{"formula": "Ba4YPt3O12", "sg": "C2/m", "xc": "r2SCAN meta-GGA", "number of electrons in occupied 5p states per Ba atom": 5.9, "occupied Ba 5p band centre relative to EF [eV]": -11.55, "number of electrons in occupied 4d states per Y atom": 1.4, "occupied Y 4d band centre relative to EF [eV]": -3.18, "number of electrons in occupied 5d states per Pt atom": 7.5, "occupied Pt 5d band centre relative to EF [eV]": -4.04}
{"formula": "Tl3TiSb3S8", "sg": "R-3m", "xc": "r²SCAN+rVV10", "mean atoms-in-molecules (AIM) basin volume for Tl [Å³]": 29.6, "mean atoms-in-molecules (AIM) basin volume for Ti [Å³]": 9.5, "mean atoms-in-molecules (AIM) basin volume for Sb [Å³]": 19.6, "mean atoms-in-molecules (AIM) basin volume for S [Å³]": 27.2}
{"formula": "InMoF6", "sg": "Fm-3m", "xc": "r²SCAN+U", "convex hull distance ΔE_hull [meV/atom]": 29, "theoretical density [g/cm³]": 3.84}
{"formula": "CaLaF5", "sg": "C2/c", "xc": "HSE06 hybrid DFT", "theoretical VBM–CBM gap [eV]": 9.0}
{"formula": "Y2BiAs", "sg": "P63/mmc", "xc": "r²SCAN+rVV10", "N(EF) with SOC [per eV per atom]": 0.20}
{"formula": "NaVOF4·H2O", "sg": "Pna21", "xc": "r2SCAN meta-GGA", "pressure derivative of the band gap [meV/GPa]": -46.5, "theoretical dE_g/d ln V [eV]": 0.92, "theoretical slope of the minimum direct gap vs. ln(V/V0) [eV]": 0.99, "bulk modulus under hydrostatic loading [GPa]": 19.7}
{"formula": "K2PbVCl6", "sg": "P-1", "xc": "HSE06 hybrid DFT", "maximum absolute site-projected moment within V spheres [μ_B]": 2.50}
{"formula": "Ca6Sn2NF", "sg": "Fm-3m", "xc": "r2SCAN meta-GGA", "B0 [GPa]": 50}